| Crystal | System | Method | Remark | Ga 1s binding energy shift without final-state effects, relative to the Ga average in the defect-free film [eV] | Initial-state ΔBE(Ga 1s) vs. the same atom without the defect [eV] |
|---|---|---|---|---|---|
| amorphous In-Ga-Zn oxide (In:Ga:Zn = 1:4:1) | Ga atom (bonded to 5 O; 3.85 Å from the defect) at an O vacancy (charge 0; the missing O was bonded to 2 Ga; nearest metals Ga at 1.7 Å, Ga at 1.7 Å, Zn at 2.7 Å, Ga at 2.9 Å and Zn at 3.1 Å) | r²SCAN | not checked against measurements; a learned potential made the glass; with the core hole its sign may differ | 0.08 | 0.12 |